DFT results

We ran r²SCAN+rVV10 on a free-standing wurtzite (P6_3mc) ZnO(101̄0) slab with 5 cation layers (bare) (remark: not checked against measurements) and found that its surface stress along the 3.23 Å cell edge (tensile positive) is -1.55 N/m, its surface stress τ transverse to the 3.23 Å unit-cell edge (τ > 0 tensile) is -1.23 N/m and its magnitude of the shear component of the surface stress along the 3.23 Å axis is 0.00 N/m.